crystal & symmetry & system & method & remark & surface energy [J/m2] \\
\hline
NaN3 (sodium azide) & C2/m, No. 12 & (100) face, 17.7 Å film & MACE-MPA-0 (machine-learned potential) & doubtful & 0.3 \\